Task: estimate the r2SCAN+rVV10 result for triclinic RbAlBr6 (P1).
Answer: bulk elastic modulus 10 GPa

Q: What does DFT (r2SCAN) give for monoclinic LiSrGaN2 (C2/m)?
A: The bulk elastic modulus is 95 GPa.